Relaxed structures from a DFT study of interstitial Au at the Lomer edge dislocation in Si (Fd-3m)

They can include metastable forms and reference structures, such as a clean host or a free molecule. Learned potentials proposed many of the starting structures, and made any amorphous part.

The defect in the dipole's cell (AuSi560, charge +1), relaxed in r2SCAN:
561
Lattice="19.118 -19.3038 -1.9265 19.1181 19.3038 1.9234 0 0 15.3992" pbc="T T T"
Si 19.211 -17.247 0.001
Si 21.225 -15.863 0
Si 17.402 -15.839 0.001
Si 15.89 -11.69 -0.004
Si 19.629 -11.742 -0.002
Si 23.472 -11.729 -0.001
Si 12.125 -11.564 -0.004
Si 25.452 -10.363 0
Si 10.196 -10.296 -0.003
Si 14.049 -10.3 -0.003
Si 17.78 -10.327 -0.003
Si 21.551 -10.346 -0.001
Si 8.28 -6.475 -0.001
Si 12.116 -6.476 -0.002
Si 15.823 -6.316 -0.001
Si 19.524 -6.199 -0.001
Si 23.391 -6.173 0.003
Si 31.338 -6.078 0.027
Si 27.375 -6.024 -0.009
Si 10.198 -5.239 -0.001
Si 6.499 -5.025 -0.001
Si 13.898 -5.026 -0.001
Si 17.572 -4.818 -0.001
Si 21.386 -4.806 0.001
Si 33.389 -4.754 0.01
Si 25.286 -4.746 0.019
Si 29.403 -4.623 0.038
Si 9.005 -1.246 -0.001
Si 11.384 -1.247 0
Si 5.424 -0.764 0.001
Si 14.96 -0.765 0
Si 1.563 -0.708 0.002
Si 18.814 -0.706 0.002
Si 22.66 -0.659 0.01
Si 35.944 -0.668 0.003
Si 32.039 -0.557 0.002
Si 26.409 -0.421 0.107
Si 18.862 -18.592 1.925
Si 17.584 -14.486 1.925
Si 21.4 -14.493 1.924
Si 19.535 -13.107 1.924
Si 23.4 -13.131 1.924
Si 15.818 -13.009 1.916
Si 10.197 -9.016 1.922
Si 14.048 -9.017 1.922
Si 17.779 -8.991 1.923
Si 21.548 -8.957 1.924
Si 25.454 -8.925 1.923
Si 29.32 -8.922 1.927
Si 12.128 -7.75 1.923
Si 8.268 -7.749 1.924
Si 15.891 -7.629 1.923
Si 19.622 -7.567 1.924
Si 23.466 -7.571 1.928
Si 27.385 -7.471 1.924
Si 10.195 -3.994 1.924
Si 6.588 -3.724 1.924
Si 13.802 -3.726 1.924
Si 17.377 -3.462 1.924
Si 21.194 -3.437 1.926
Si 25.129 -3.338 1.932
Si 33.492 -3.346 1.927
Si 29.327 -3.094 1.912
Si 8.508 -2.478 1.924
Si 11.883 -2.479 1.925
Si 4.996 -2.097 1.925
Si 15.393 -2.097 1.924
Si 19.18 -2.05 1.925
Si 23.026 -2.013 1.929
Si 35.593 -2.02 1.925
Si 27.004 -1.879 1.929
Si 31.597 -1.898 1.924
Si 7.943 1.898 1.926
Si 12.441 1.897 1.926
Si 3.947 2.024 1.926
Si 16.434 2.026 1.927
Si 20.283 2.065 1.93
Si 34.539 2.099 1.928
Si 30.984 2.432 1.908
Si 27.621 2.456 1.933
Si 10.192 3.115 1.927
Si 6.05 3.347 1.926
Si 14.332 3.347 1.927
Si 18.271 3.445 1.927
Si 22.061 3.51 1.944
Si 25.696 3.715 1.916
Si 32.911 3.692 1.907
Si 29.314 3.968 1.901
Si 8.26 7.489 1.927
Si 12.132 7.487 1.928
Si 16.038 7.572 1.927
Si 19.874 7.573 1.927
Si 23.613 7.627 1.924
Si 27.383 7.744 1.92
Si 10.198 8.932 1.929
Si 14.061 8.935 1.929
Si 17.954 8.962 1.927
Si 21.724 8.987 1.924
Si 25.46 9.009 1.922
Si 23.693 12.99 1.923
Si 16.148 13.123 1.934
Si 19.998 13.104 1.926
Si 18.141 14.495 1.927
Si 21.946 14.487 1.924
Si 24.029 2.166 1.978
Si 19.208 -17.248 3.849
Si 21.223 -15.864 3.849
Si 17.397 -15.844 3.848
Si 15.886 -11.695 3.844
Si 19.629 -11.741 3.849
Si 23.473 -11.727 3.848
Si 12.124 -11.571 3.842
Si 25.453 -10.36 3.849
Si 10.198 -10.298 3.846
Si 14.047 -10.304 3.845
Si 17.777 -10.33 3.846
Si 21.55 -10.346 3.849
Si 8.277 -6.474 3.848
Si 12.115 -6.476 3.848
Si 15.822 -6.316 3.848
Si 19.522 -6.199 3.849
Si 27.351 -6.022 3.849
Si 10.196 -5.239 3.848
Si 6.495 -5.024 3.849
Si 13.897 -5.026 3.848
Si 17.571 -4.818 3.848
Si 9.004 -1.245 3.849
Si 11.384 -1.246 3.85
Si 14.967 -0.765 3.849
Si 35.919 -0.667 3.85
Si 16.771 0.671 3.85
Si 34.11 0.763 3.849
Si 30.502 1.223 3.85
Si 25.613 5.02 3.843
Si 33.007 5.001 3.835
Si 29.312 5.216 3.835
Si 23.681 6.309 3.844
Si 27.397 6.464 3.841
Si 31.23 6.457 3.838
Si 21.732 10.32 3.849
Si 25.464 10.291 3.847
Si 23.621 11.679 3.848
Si 22.13 15.843 3.849
Si 20.324 17.253 3.849
Si 23.388 -6.166 3.85
Si 31.281 -6.026 3.851
Si 21.384 -4.808 3.85
Si 25.279 -4.739 3.853
Si 33.349 -4.74 3.851
Si 29.312 -4.556 3.85
Si 5.418 -0.765 3.85
Si 1.552 -0.709 3.851
Si 18.833 -0.708 3.851
Si 22.698 -0.661 3.854
Si 31.978 -0.55 3.85
Si 26.636 -0.54 3.863
Si 7.55 0.547 3.85
Si 12.835 0.547 3.85
Si 3.613 0.67 3.851
Si 20.637 0.717 3.851
Si 24.499 0.778 3.856
Si 28.119 1.225 3.855
Si 10.193 4.577 3.852
Si 6.174 4.745 3.851
Si 14.212 4.745 3.852
Si 18.101 4.814 3.853
Si 21.902 4.847 3.867
Si 8.233 6.042 3.852
Si 12.153 6.041 3.853
Si 16.103 6.172 3.853
Si 19.956 6.216 3.858
Si 17.966 10.347 3.854
Si 14.078 10.357 3.863
Si 16.053 11.728 3.858
Si 19.889 11.741 3.852
Si 12.159 11.8 3.874
Si 18.312 15.866 3.851
Si 18.861 -18.592 5.773
Si 17.584 -14.487 5.772
Si 21.401 -14.492 5.773
Si 19.534 -13.108 5.772
Si 23.402 -13.129 5.774
Si 15.823 -13.004 5.774
Si 10.197 -9.017 5.771
Si 14.047 -9.018 5.77
Si 17.777 -8.993 5.772
Si 21.548 -8.956 5.774
Si 25.45 -8.925 5.775
Si 29.313 -8.916 5.776
Si 12.127 -7.751 5.772
Si 8.267 -7.75 5.772
Si 15.89 -7.63 5.772
Si 19.62 -7.568 5.773
Si 23.465 -7.568 5.775
Si 27.376 -7.471 5.776
Si 10.195 -3.994 5.773
Si 6.587 -3.724 5.774
Si 13.803 -3.725 5.773
Si 17.381 -3.462 5.773
Si 21.203 -3.436 5.774
Si 25.15 -3.339 5.776
Si 33.475 -3.342 5.775
Si 29.314 -3.1 5.779
Si 8.507 -2.478 5.773
Si 11.883 -2.479 5.774
Si 4.992 -2.098 5.775
Si 15.395 -2.098 5.774
Si 19.187 -2.052 5.774
Si 23.042 -2.019 5.775
Si 35.581 -2.021 5.773
Si 27.045 -1.894 5.782
Si 31.578 -1.898 5.775
Si 7.942 1.897 5.775
Si 12.443 1.897 5.775
Si 3.945 2.024 5.775
Si 16.44 2.024 5.775
Si 20.293 2.061 5.775
Si 24.087 2.11 5.777
Si 34.529 2.097 5.772
Si 27.617 2.475 5.771
Si 31.001 2.467 5.77
Si 10.192 3.115 5.776
Si 6.049 3.347 5.775
Si 14.335 3.346 5.776
Si 18.278 3.442 5.775
Si 22.099 3.471 5.775
Si 25.696 3.721 5.769
Si 32.923 3.711 5.769
Si 29.312 3.981 5.768
Si 8.259 7.49 5.777
Si 12.13 7.488 5.778
Si 16.039 7.57 5.781
Si 19.87 7.579 5.778
Si 23.619 7.623 5.769
Si 27.388 7.739 5.768
Si 10.195 8.934 5.779
Si 14.062 8.931 5.786
Si 17.951 8.965 5.779
Si 21.728 8.984 5.772
Si 25.465 9.005 5.77
Si 23.687 12.992 5.772
Si 16.122 13.137 5.777
Si 19.985 13.109 5.775
Si 18.123 14.498 5.776
Si 21.936 14.487 5.774
Si 19.211 -17.246 7.696
Si 21.225 -15.863 7.697
Si 17.4 -15.841 7.696
Si 15.89 -11.69 7.698
Si 19.629 -11.742 7.697
Si 23.473 -11.726 7.7
Si 12.126 -11.563 7.694
Si 25.453 -10.358 7.701
Si 10.197 -10.296 7.696
Si 14.049 -10.3 7.696
Si 17.78 -10.327 7.698
Si 21.55 -10.347 7.697
Si 8.277 -6.475 7.697
Si 12.115 -6.476 7.697
Si 15.822 -6.316 7.697
Si 19.522 -6.199 7.697
Si 23.388 -6.166 7.699
Si 27.35 -6.022 7.703
Si 31.279 -6.024 7.706
Si 10.196 -5.24 7.698
Si 6.495 -5.025 7.698
Si 13.896 -5.027 7.697
Si 17.571 -4.819 7.697
Si 21.384 -4.809 7.698
Si 25.279 -4.738 7.699
Si 33.348 -4.739 7.699
Si 29.311 -4.557 7.709
Si 9.004 -1.245 7.698
Si 11.384 -1.246 7.699
Si 5.418 -0.765 7.699
Si 14.968 -0.765 7.698
Si 1.551 -0.709 7.699
Si 18.834 -0.708 7.698
Si 22.703 -0.661 7.696
Si 35.917 -0.666 7.696
Si 26.644 -0.536 7.7
Si 31.974 -0.544 7.695
Si 7.55 0.547 7.699
Si 12.836 0.547 7.699
Si 3.612 0.67 7.7
Si 16.773 0.671 7.699
Si 20.64 0.716 7.697
Si 24.505 0.776 7.697
Si 34.108 0.765 7.696
Si 28.116 1.239 7.695
Si 30.5 1.231 7.694
Si 10.192 4.577 7.701
Si 6.174 4.746 7.7
Si 14.211 4.744 7.701
Si 18.103 4.812 7.699
Si 21.908 4.839 7.687
Si 25.606 5.028 7.691
Si 33.013 5.009 7.698
Si 29.315 5.227 7.694
Si 8.233 6.043 7.702
Si 12.152 6.041 7.702
Si 16.105 6.168 7.702
Si 19.96 6.209 7.694
Si 23.677 6.313 7.694
Si 27.396 6.466 7.694
Si 31.234 6.463 7.694
Si 21.729 10.321 7.695
Si 25.462 10.291 7.694
Si 14.059 10.377 7.703
Si 17.957 10.354 7.701
Si 16.041 11.739 7.702
Si 19.884 11.742 7.698
Si 23.619 11.679 7.696
Si 12.131 11.832 7.705
Si 22.126 15.843 7.698
Si 18.303 15.868 7.7
Si 20.318 17.251 7.699
Si 18.871 -18.589 9.621
Si 17.584 -14.486 9.621
Si 21.401 -14.493 9.623
Si 19.535 -13.107 9.623
Si 23.4 -13.131 9.623
Si 15.822 -13.005 9.624
Si 10.196 -9.016 9.621
Si 14.048 -9.016 9.621
Si 17.779 -8.99 9.623
Si 21.547 -8.958 9.622
Si 25.454 -8.922 9.629
Si 29.318 -8.916 9.628
Si 12.127 -7.751 9.622
Si 8.266 -7.75 9.622
Si 15.891 -7.628 9.622
Si 19.622 -7.566 9.623
Si 23.464 -7.571 9.621
Si 27.384 -7.464 9.632
Si 10.195 -3.994 9.623
Si 6.588 -3.724 9.623
Si 13.802 -3.726 9.622
Si 17.378 -3.462 9.622
Si 21.198 -3.437 9.621
Si 25.139 -3.336 9.62
Si 33.487 -3.343 9.622
Si 29.322 -3.081 9.633
Si 8.508 -2.478 9.623
Si 11.883 -2.479 9.623
Si 4.995 -2.098 9.624
Si 15.393 -2.098 9.623
Si 19.183 -2.051 9.623
Si 23.032 -2.016 9.619
Si 35.59 -2.02 9.62
Si 27.023 -1.884 9.63
Si 31.592 -1.894 9.62
Si 7.943 1.898 9.624
Si 12.441 1.897 9.624
Si 3.947 2.024 9.624
Si 16.435 2.025 9.622
Si 20.286 2.063 9.619
Si 34.535 2.1 9.617
Si 24.048 2.151 9.586
Si 27.614 2.482 9.612
Si 30.994 2.452 9.627
Si 10.191 3.115 9.625
Si 6.05 3.347 9.624
Si 14.333 3.346 9.625
Si 18.274 3.442 9.623
Si 22.074 3.496 9.609
Si 25.69 3.728 9.615
Si 32.917 3.703 9.624
Si 29.315 3.981 9.621
Si 8.259 7.492 9.627
Si 12.129 7.49 9.626
Si 16.036 7.574 9.624
Si 19.874 7.572 9.619
Si 23.612 7.628 9.617
Si 27.383 7.745 9.617
Si 10.195 8.937 9.628
Si 14.058 8.938 9.624
Si 17.953 8.961 9.621
Si 21.723 8.987 9.619
Si 25.46 9.009 9.619
Si 23.687 12.991 9.621
Si 16.121 13.138 9.625
Si 19.985 13.108 9.623
Si 18.122 14.497 9.623
Si 21.936 14.487 9.622
Si 19.21 -17.247 11.548
Si 21.225 -15.864 11.548
Si 17.399 -15.84 11.546
Si 15.89 -11.69 11.547
Si 19.629 -11.741 11.548
Si 23.472 -11.729 11.549
Si 12.125 -11.563 11.545
Si 25.452 -10.363 11.549
Si 10.196 -10.296 11.547
Si 14.049 -10.299 11.547
Si 17.78 -10.327 11.548
Si 21.551 -10.346 11.548
Si 8.279 -6.476 11.547
Si 12.116 -6.476 11.547
Si 15.822 -6.316 11.547
Si 19.523 -6.198 11.548
Si 23.387 -6.173 11.546
Si 31.313 -6.042 11.549
Si 10.197 -5.24 11.547
Si 6.498 -5.025 11.547
Si 13.897 -5.026 11.547
Si 17.571 -4.818 11.547
Si 21.384 -4.805 11.547
Si 25.28 -4.747 11.532
Si 33.384 -4.75 11.54
Si 29.363 -4.565 11.536
Si 9.005 -1.246 11.547
Si 11.384 -1.247 11.548
Si 5.423 -0.764 11.548
Si 14.962 -0.765 11.547
Si 1.561 -0.708 11.547
Si 18.819 -0.706 11.546
Si 22.671 -0.657 11.535
Si 35.935 -0.666 11.542
Si 32.011 -0.55 11.539
Si 26.506 -0.434 11.465
Si 7.553 0.547 11.549
Si 12.833 0.547 11.549
Si 3.618 0.671 11.549
Si 16.763 0.673 11.548
Si 20.62 0.721 11.545
Si 24.416 0.845 11.508
Si 34.126 0.768 11.541
Si 28.093 1.244 11.542
Si 30.489 1.197 11.547
Si 10.193 4.577 11.55
Si 6.174 4.745 11.55
Si 14.211 4.745 11.549
Si 18.1 4.814 11.547
Si 21.904 4.843 11.54
Si 25.599 5.034 11.536
Si 33.01 5.009 11.546
Si 29.311 5.237 11.539
Si 16.102 6.172 11.549
Si 19.957 6.212 11.545
Si 23.671 6.32 11.543
Si 27.39 6.472 11.543
Si 31.234 6.467 11.543
Si 17.965 10.346 11.546
Si 21.73 10.319 11.545
Si 25.462 10.291 11.544
Si 14.069 10.369 11.549
Si 16.052 11.729 11.544
Si 19.888 11.74 11.546
Si 23.62 11.679 11.545
Si 12.146 11.821 11.549
Si 22.129 15.843 11.547
Si 18.31 15.867 11.547
Si 20.323 17.252 11.547
Si 27.367 -6.014 11.566
Si 8.233 6.042 11.55
Si 12.152 6.041 11.55
Si 27.599 2.5 13.444
Si 18.875 -18.589 13.475
Si 17.583 -14.487 13.472
Si 21.4 -14.494 13.473
Si 19.534 -13.108 13.473
Si 23.4 -13.132 13.473
Si 15.821 -13.006 13.471
Si 10.197 -9.015 13.471
Si 14.049 -9.015 13.472
Si 17.78 -8.99 13.472
Si 21.549 -8.956 13.473
Si 25.453 -8.928 13.474
Si 29.322 -8.922 13.476
Si 8.267 -7.749 13.473
Si 12.127 -7.75 13.472
Si 15.892 -7.627 13.473
Si 19.623 -7.565 13.473
Si 23.469 -7.57 13.474
Si 27.384 -7.479 13.476
Si 10.198 -3.995 13.473
Si 6.596 -3.726 13.473
Si 13.8 -3.727 13.473
Si 17.366 -3.464 13.473
Si 21.164 -3.439 13.474
Si 25.028 -3.401 13.475
Si 33.649 -3.387 13.474
Si 29.759 -3.244 13.511
Si 8.512 -2.479 13.473
Si 11.883 -2.478 13.474
Si 5.009 -2.097 13.474
Si 15.387 -2.096 13.473
Si 19.162 -2.046 13.474
Si 22.981 -2 13.471
Si 35.673 -2.022 13.472
Si 31.825 -1.931 13.468
Si 26.492 -1.61 13.486
Si 7.943 1.898 13.474
Si 12.441 1.897 13.474
Si 3.947 2.024 13.474
Si 16.433 2.026 13.473
Si 20.283 2.065 13.472
Si 34.534 2.1 13.469
Si 24.045 2.155 13.459
Si 30.981 2.457 13.451
Si 10.192 3.115 13.475
Si 6.05 3.347 13.474
Si 14.332 3.348 13.475
Si 18.271 3.446 13.474
Si 22.07 3.5 13.469
Si 25.677 3.743 13.466
Si 32.914 3.701 13.47
Si 29.308 3.991 13.464
Si 8.26 7.49 13.476
Si 12.132 7.488 13.476
Si 16.038 7.572 13.475
Si 19.874 7.573 13.473
Si 23.613 7.626 13.471
Si 27.381 7.745 13.469
Si 10.197 8.933 13.476
Si 14.061 8.935 13.475
Si 17.954 8.962 13.474
Si 21.724 8.987 13.472
Si 25.459 9.009 13.471
Si 23.692 12.99 13.47
Si 16.144 13.123 13.467
Si 19.996 13.104 13.471
Si 18.138 14.495 13.471
Si 21.944 14.487 13.472
Au 28.749 -1.208 14.227
Si 7.553 0.548 15.4
Si 12.832 0.548 15.4
Si 3.619 0.671 15.401
Si 16.761 0.674 15.4
Si 20.613 0.723 15.401
Si 34.143 0.773 15.401
Si 24.359 0.893 15.44
Si 28.071 1.245 15.352
Si 30.504 1.186 15.355
Si 10.193 4.577 15.4
Si 6.174 4.745 15.4
Si 14.212 4.744 15.4
Si 18.101 4.814 15.4
Si 21.905 4.842 15.402
Si 25.601 5.029 15.398
Si 33.009 5.007 15.392
Si 29.309 5.233 15.39
Si 8.234 6.042 15.401
Si 12.153 6.041 15.401
Si 16.103 6.172 15.401
Si 19.958 6.212 15.4
Si 23.673 6.317 15.398
Si 27.39 6.471 15.395
Si 31.232 6.465 15.393
Si 17.965 10.348 15.4
Si 21.73 10.32 15.397
Si 25.462 10.292 15.396
Si 14.072 10.366 15.401
Si 16.051 11.733 15.4
Si 19.889 11.742 15.398
Si 23.62 11.68 15.397
Si 12.15 11.815 15.404
Si 22.152 15.84 15.398
Si 18.366 15.857 15.399
Si 20.355 17.252 15.398
